DFT results

At the PBE+D3 level, a two-dimensional (2D) nanosheet of BiSbTe3 [P2/m] (number of layers: 2) shows a harmonic mean of the directional hole effective masses of 0.353 mₑ. At the PBEsol level, InGaP2 [P3m1] shows a harmonic mean of the directional hole effective masses of 0.210 mₑ. According to r2SCAN, MgZn4CdO6 [P3m1] has a harmonic mean of the directional hole effective masses of 0.709 mₑ. At the r2SCAN level, Mg6SeSTe4 [Cm] shows a harmonic mean of the directional hole effective masses of 0.359 mₑ and an alloy formation enthalpy from the C2/m parent compounds Mg3SeTe2 and Mg3STe2 of 0.957 meV/atom. At the LDA level, a two-dimensional (2D) nanosheet of SnGeS2 [P2_1/m] (number of layers: 1) shows a harmonic mean of the directional hole effective masses of 0.438 mₑ. According to revTPSS, Rb2KNaS6 [Cm] (remark: doubtful) has a harmonic mean of the directional hole effective masses of 2.885 mₑ. At the r2SCAN level, Li4TaBiNbVO12 [R3] shows a harmonic mean of the directional hole effective masses of 2.127 mₑ. At the WC level, SnSi2O6 [C222] (remark: doubtful) shows a harmonic mean of the directional hole effective masses of 1.865 mₑ. At the PBE+D3(BJ) level, PbSnI4 [P2/m] shows a harmonic mean of the directional hole effective masses of 0.696 mₑ, a Hill-averaged shear modulus G_H of 7.13 GPa and a Young's modulus E in the Hill approximation of 18.32 GPa. At the PBE+D3(BJ) level, Bi2SbAsS4I4 [Pm] (remark: doubtful) shows a harmonic mean of the directional hole effective masses of 0.882 mₑ. At the LDA level, As2SSeBrCl [Pm] (remark: doubtful) shows a harmonic mean of the directional hole effective masses of 1.836 mₑ. At the PBEsol level, In5GaAs2P4 [P1] shows a harmonic mean of the directional hole effective masses of 0.097 mₑ and an alloy formation enthalpy from the Cmc21 parent compounds Ga3AsP2 and In3AsP2 of 5.551 meV/atom. According to PBEsol, YScInN3 [C2/m] (remark: doubtful) has a harmonic mean of the directional hole effective masses of 0.480 mₑ. At the PBE level, Hf2TeSO10 [Pmc2_1] (remark: doubtful) shows a harmonic mean of the directional hole effective masses of 1.969 mₑ. At the PBE level, CaHfO2F2 [R3m] (remark: doubtful) shows a harmonic mean of the directional hole effective masses of 2.603 mₑ. According to PBE, Be2Al3GaO8 [Pm] has a harmonic mean of the directional hole effective masses of 2.530 mₑ, a Hill-averaged shear modulus G_H of 61.49 GPa, a Young's modulus E in the Hill approximation of 162.8 GPa, a maximum zone-centre vibrational frequency of the computational cell of 870.7 1/cm, an alloy formation enthalpy from the P21/m parent compounds BeGa2O4 and BeAl2O4 of 6.118 meV/atom and a Poisson's ratio (Voigt–Reuss–Hill average) of 0.323. According to PBE, Cs2InBiBr4Cl2 [I4/mmm] has a harmonic mean of the directional hole effective masses of 0.114 mₑ. At the LDA level, a two-dimensional (2D) nanosheet of InTe [P-6m2] (number of layers: 3) shows a harmonic mean of the directional hole effective masses of 0.892 mₑ. According to PBEsol, Mg2SnSiN4 [Pc] has a harmonic mean of the directional hole effective masses of 1.143 mₑ. According to PBE, Ga4Al2P3As3 [Cm] has a harmonic mean of the directional hole effective masses of 0.221 mₑ. At the r2SCAN level, Hf2ZrSnO8 [I-42m] shows a harmonic mean of the directional hole effective masses of 1.567 mₑ. At the LDA level, HfZrS2Se2 [C2] (remark: doubtful) shows a harmonic mean of the directional hole effective masses of 1.387 mₑ. At the PBEsol level, Al4BSb3As2 [Cm] shows a harmonic mean of the directional hole effective masses of 0.186 mₑ and an alloy formation enthalpy from the Imm2 parent compounds Al4BSb5 and Al4BAs5 of 0.925 meV/atom. At the PBE+D3(BJ) level, In2Ga4Se3S3 [Cm] shows a harmonic mean of the directional hole effective masses of 0.265 mₑ. At the PBE level, Hf2CoCuGe2 [R3m] (remark: doubtful) shows a harmonic mean of the directional hole effective masses of 1.018 mₑ. At the LDA level, Mg3Cd3SeTe5 [Cm] shows a harmonic mean of the directional hole effective masses of 0.296 mₑ. At the PBE level, Pb8TeSSe6 [P2/m] (remark: doubtful) shows a harmonic mean of the directional hole effective masses of 0.121 mₑ. According to PBE, NaLi3Nb4O12 [R3] (remark: doubtful) has a harmonic mean of the directional hole effective masses of 2.657 mₑ. According to r2SCAN+rVV10, Sn3GeF8 [C2] has a harmonic mean of the directional hole effective masses of 1.839 mₑ and an alloy formation enthalpy from the P41212 parent compounds SnF2 and GeF2 of -3.663 meV/atom. According to RPBE, Cs3RbO4 [C2] has a harmonic mean of the directional hole effective masses of 2.528 mₑ, a maximum zone-centre vibrational frequency of the computational cell of 739.0 1/cm and an alloy formation enthalpy from the Immm parent compounds CsO and RbO of 3.617 meV/atom. According to PBE+D3(BJ), WMoS3Se [Pm] has a harmonic mean of the directional hole effective masses of 0.735 mₑ. At the PBE level, CsK3Ag2SbBi [Pm] (remark: doubtful) shows a harmonic mean of the directional hole effective masses of 2.094 mₑ.